* cubic BaTiO3 [Pm-3m, #221], +1.5% biaxial strain in the (110) plane, other dimensions held: GW (G0W0@LDA) calculated E_g^dir 3.123 eV; vs measured: unstrained BaTiO3 (Pm-3m): band gap = 3.41 eV (thermal gap from high-temperature equilibrium conductivity (above 600 C), conductivity minimum vs PO2)
* TaNbO5 [Pm, #6], -1% biaxial strain in the (001) plane: PBEsol electron effective mass m* 0.72 m₀